{"compound": "Li3CuB3O7", "space_group": "P-1", "method": "r2SCAN meta-GGA", "net magnetization [Bohr magnetons per atom]": 0.0}
{"compound": "Ce3FeInS7", "space_group": "P63", "method": "r2SCAN meta-GGA", "net magnetization [Bohr magnetons per atom]": 0.2}
{"compound": "C14H10Au2CuN6", "space_group": "P21/c", "method": "r2SCAN+rVV10", "net magnetization [Bohr magnetons per atom]": 0.0}
{"compound": "Ti6CoN", "space_group": "P-1", "method": "r2SCAN meta-GGA", "net magnetization [Bohr magnetons per atom]": 0.0}